Simulation summary

At the PBEsol level, a chlorine substitutional on oxygen (ClO) (site 1 of 3) in Mg2O3Zn (space group Ama2, no. 40) (1 in every 12 substituted) shows a computed widest gap near the Fermi level of 1.995 eV and a computed gap between filled and empty levels of 0.000 eV.
According to BEEF-vdW, Ti8In2N4SeS (space group Imm2) has a density of states within about 0.4 eV of the Fermi level of 0.536 states/eV per atom.
At the r2SCAN level, a gallium substitutional on germanium (GaGe) in CaCu2Ge2Sc (space group P-3m1, no. 164) (dopant: Ga, 12.5%) shows a density of states within about 0.4 eV of the Fermi level of 0.332 states/eV per atom.
According to BEEF-vdW, Al6As11Ga9P3Te (space group P1, no. 1) has a computed widest gap near the Fermi level of 1.131 eV and a computed gap between filled and empty levels of 0.000 eV.
According to PBEsol, KSnF3 (space group R-3) has a mean electron mass of 1.21 electron masses.
According to HSE06, a neutral native cadmium interstitial (Cd(i)) in Cd5HgS4Te2 (space group P1, no. 1) (24-atom cell, chemical potentials of the pure elements) (remark: doubtful: it includes the strain energy of another functional's geometry) has a defect formation energy of 1.37 eV.
At the r2SCAN level, a (100)-oriented surface of Ca2Mg5Y (space group I4/mmm, no. 139) (13.3 Å slab) shows a mean distance to the nearest neighbour of 3.201 Å, a distance between the film's outermost nuclei of 11.05 Å and a shortest distance between two atoms of 3.009 Å.
At the r2SCAN level, a lutetium substitutional on hafnium (LuHf) in GeHf2 (space group I4/mcm, no. 140) (1 in every 16 substituted) shows a lattice constant a of 6.634 Å, a lattice constant c of 5.291 Å, a mean distance from the doped site to its 15 nearest neighbours of 3.234 Å and a change in volume per atom of 1.100 %.
According to HSE03, the (110) surface of ScAgZn2 (space group F-43m) (11.3 Å film) has a computed band gap of 0.00 eV.
At the r2SCAN+rVV10 level, P substituting for S (site 4 of 4) in ZrSn3S8 (space group P-3m1) (1 in 24) shows a net spin moment of the cell of 1 μB and a largest spin moment on one atom of 0.301 μB.
According to mBEEF, an atomically thin sheet of Pt3S2Se6V has an ionization potential of 5.70 eV.
According to HSE06, Fe2La2NP2 (space group C2/m, no. 12) (remark: doubtful: it includes the strain energy of another functional's geometry) has an energy of formation of -0.66 eV per atom.
At the rVV10 level, PtTe6V2 (space group C2/m, no. 12) shows an energy of formation of -0.27 eV per atom.
According to HISS, KIBr2 (space group R-3m) has a computed band gap of 3.42 eV.
At the PBEsol level, a (10-10)-oriented surface of Pd5Sn (space group R32, no. 155) (5.5 Å slab) shows a surface energy of 1.77 J/m².
At the N12 level, Bi4Sb2Se9 (space group C2/m) shows a mean electron mass of 0.15 electron masses.
At the PBEsol level, an oxygen substitutional on sulfur (OS) in a sheet of Mo2SSe2Te (1 in every 6 substituted) (remark: doubtful) shows an electron affinity of 3.95 eV.
At the HSE06+D3(BJ) level, Ag substituting for Ta in TaS2 (space group R-3m) (1 in 8) shows a density of states within about 0.4 eV of the Fermi level of 0.357 states/eV per atom.
According to SevenNet-0 (machine-learned potential), CaMgO6Sn2 (space group R3, no. 146) has a bulk modulus of 124 GPa.
At the HSE06 level, a (0001)-oriented surface of CoMn3 (space group P63/mmc, no. 194) (3.9 Å slab) shows a computed band gap of 0.00 eV.
At the PBEsol level, a neutral yttrium vacancy (VY) in Lu2O7TaY (space group Cmcm, no. 63) (44-atom cell, chemical potentials of the pure elements) (remark: doubtful) shows a defect formation energy of 13.48 eV.
At the r2SCAN level, a neutral aluminum vacancy (VAl) (site 1 of 3) in Al5Co4Pt (space group P4/mmm, no. 123) (supercell of 40 atoms) shows a density of states within about 0.4 eV of the Fermi level of 0.387 states/eV per atom.
According to r2SCAN, a (110)-oriented surface of Cu3Ge2Sr (space group C2/m, no. 12) (7.8 Å slab) has a surface energy of 1.09 J/m².
At the HSEsol level, La4PoTe3 (space group Pm-3m, no. 221) shows a density of states within about 0.4 eV of the Fermi level of 0.557 states/eV per atom.
At the HSE06 level, a (110)-oriented surface of Cd2OSe (space group I-42d, no. 122) (3.9 Å slab) shows an electron affinity of 3.68 eV.
According to PBEsol, a platinum substitutional on tantalum (PtTa) in double perovskite AlO6Sr2Ta (space group Fm-3m, no. 225) (1 in every 4 substituted) has a net spin moment of the cell of 0.999 μB and a largest spin moment on one atom of 0.352 μB.
According to r2SCAN, a neutral argon interstitial (Ar(i)) in CaGe2Ir2 (space group I4/mmm, no. 139) (25-atom cell, chemical potentials of the pure elements) has a defect formation energy of 7.13 eV.
According to r2SCAN+D3(BJ)-ATM, a (11-20)-oriented surface of CaCu2Ga2Sc (space group P-3m1, no. 164) (8.6 Å slab) has a density of states within about 0.2 eV of the Fermi level of 0.683 states/eV per atom.
At the r2SCAN level, a copper substitutional on indium (CuIn) (site 2 of 2) in epsilon-InSe (1 in every 16 substituted) (remark: doubtful: it includes the strain energy of another functional's geometry) shows a substitution energy of 1.79 eV.
According to PBEsol, a (11-20)-oriented surface of AuInLaPd (space group R3m, no. 160) (9.4 Å slab) has a computed band gap of 0.00 eV.
At the HSE06 level, a (001)-oriented surface of Ag3S3Te (space group P21/m, no. 11) (8.1 Å slab) shows a computed band gap of 0.00 eV.
At the MACE-MPA-0 (machine-learned potential) level, the (100) surface of Sc2AgGa2 (space group P4/mbm) (10.1 Å film) shows a surface energy of 1.39 J/m².